DFT results

PBE run on HfSeTe in P3m1, +3% uniaxial strain along [1-100] finished: density of states within about 0.2 eV of the Fermi level = 0.163 states/eV per atom, mean Fermi velocity = 3.701 10⁵ m/s